r2SCAN meta-GGA run on ScMgRhAu intermetallic in #216 finished: first-neighbor distance r(Mg–Rh) = 2.80 angstrom, first-neighbor distance r(Sc–Au) = 2.80 angstrom
r2SCAN meta-GGA run on Rb3Lu(AsO4)2 in #164 finished: first-neighbor distance r(As–O) = 1.65 angstrom, first-neighbor distance r(Lu–O) = 2.20 angstrom, first-neighbor distance r(Rb–O) = 2.69 angstrom
r2SCAN+rVV10 run on PbSnS3 in Pnma finished: first-neighbor distance r(Sn–S) = 2.49 angstrom, first-neighbor distance r(Pb–S) = 2.77 angstrom
r2SCAN+U run on potassium copper nickel fluoride (KCuNiF6) in #46 finished: first-neighbor distance r(Cu–F) = 1.87 angstrom, first-neighbor distance r(Ni–F) = 1.96 angstrom, first-neighbor distance r(K–F) = 2.68 angstrom
r2SCAN meta-GGA run on sodium thallium magnesium fluoride (NaTlMg2F6) in #123 finished: first-neighbor distance r(Mg–F) = 1.93 angstrom, first-neighbor distance r(Na–F) = 2.73 angstrom, first-neighbor distance r(Tl–F) = 2.82 angstrom
r2SCAN meta-GGA run on Na2Ca3NpO6 in C2/m finished: first-neighbor distance r(Np–O) = 2.25 angstrom, first-neighbor distance r(Ca–O) = 2.32 angstrom, first-neighbor distance r(Na–O) = 2.46 angstrom
r2SCAN meta-GGA run on HfTiZn4 in Pmmm finished: smallest zinc–zinc separation d_min = 2.40 angstrom, first-neighbor distance r(Ti–Zn) = 2.86 angstrom, first-neighbor distance r(Hf–Zn) = 2.90 angstrom
r2SCAN+U run on lithium nickel fluoride (Li2Ni3F8) in #12 finished: first-neighbor distance r(Li–F) = 1.88 angstrom, first-neighbor distance r(Ni–F) = 1.99 angstrom
r2SCAN meta-GGA run on Sr12Ag6In in Im-3 finished: smallest silver–silver separation d_min = 2.77 angstrom, first-neighbor distance r(Sr–Ag) = 3.18 angstrom, first-neighbor distance r(Sr–In) = 3.90 angstrom
r2SCAN+U run on copper iridium oxide (Cu3Ir4O12) in #204 finished: first-neighbor distance r(Cu–O) = 1.93 angstrom, first-neighbor distance r(Ir–O) = 1.98 angstrom
r2SCAN meta-GGA run on ScMgAg in I4mm finished: first-neighbor distance r(Mg–Ag) = 2.85 angstrom, first-neighbor distance r(Sc–Ag) = 2.94 angstrom
r2SCAN meta-GGA run on Sr2LaAu2 in P4/mbm finished: smallest gold–gold separation d_min = 3.11 angstrom, first-neighbor distance r(La–Au) = 3.19 angstrom, first-neighbor distance r(Sr–Au) = 3.31 angstrom
r2SCAN meta-GGA run on VMnPd3 intermetallic in #15 finished: first-neighbor distance r(V–Pd) = 2.68 angstrom, first-neighbor distance r(Mn–Pd) = 2.69 angstrom
r2SCAN meta-GGA run on YSc2CuAl3Ge2 in Amm2 finished: first-neighbor distance r(Cu–Al) = 2.51 angstrom, first-neighbor distance r(Al–Ge) = 2.61 angstrom, first-neighbor distance r(Sc–Cu) = 2.70 angstrom, first-neighbor distance r(Y–Cu) = 2.84 angstrom
r2SCAN meta-GGA run on samarium terbium nitride (SmTbN2) in #166 finished: first-neighbor distance r(Tb–N) = 2.48 angstrom, first-neighbor distance r(Sm–N) = 2.51 angstrom
r2SCAN meta-GGA run on CsK2(CO3)2 in #12 finished: first-neighbor distance r(C–O) = 1.28 angstrom, first-neighbor distance r(K–O) = 2.74 angstrom, first-neighbor distance r(Cs–O) = 3.06 angstrom
r2SCAN meta-GGA run on La2Pd3PtGe4 in P-4m2 finished: first-neighbor distance r(Pd–Ge) = 2.50 angstrom, first-neighbor distance r(Pt–Ge) = 2.55 angstrom, first-neighbor distance r(La–Ge) = 3.31 angstrom
r2SCAN+rVV10 run on RbKSiSe3 in C2/m finished: first-neighbor distance r(Si–Se) = 2.22 angstrom, first-neighbor distance r(K–Se) = 3.29 angstrom, first-neighbor distance r(Rb–Se) = 3.36 angstrom
r2SCAN+rVV10 run on potassium indium tin bromide (K3In3SnBr8) in #166 finished: first-neighbor distance r(Sn–Br) = 3.00 angstrom, first-neighbor distance r(K–Br) = 3.24 angstrom, first-neighbor distance r(In–Br) = 3.30 angstrom
r2SCAN+rVV10 run on C12H24Br2CaN6O7 in #5 finished: first-neighbor distance r(O–H) = 0.97 angstrom, first-neighbor distance r(N–H) = 1.01 angstrom, first-neighbor distance r(C–H) = 1.08 angstrom, first-neighbor distance r(C–O) = 1.25 angstrom, first-neighbor distance r(C–N) = 1.32 angstrom, smallest carbon–carbon separation d_min = 1.37 angstrom
r2SCAN+rVV10 run on Gd2H2Br3Cl in #156 finished: first-neighbor distance r(Gd–H) = 2.22 angstrom, first-neighbor distance r(Gd–Cl) = 2.81 angstrom, first-neighbor distance r(H–Br) = 2.93 angstrom, first-neighbor distance r(Gd–Br) = 2.94 angstrom
r2SCAN+U run on neodymium orthoferrite (NdFeO3) finished: first-neighbor distance r(Fe–O) = 2.01 angstrom, first-neighbor distance r(Nd–O) = 2.36 angstrom
r2SCAN meta-GGA run on V2NiPd in P4/mmm finished: first-neighbor distance r(Ni–Pd) = 2.59 angstrom, smallest vanadium–vanadium separation d_min = 2.59 angstrom
r2SCAN meta-GGA run on Pd6PtBi2 intermetallic in #12 finished: smallest palladium–palladium separation d_min = 2.74 angstrom, first-neighbor distance r(Pd–Bi) = 2.78 angstrom, first-neighbor distance r(Pd–Pt) = 2.85 angstrom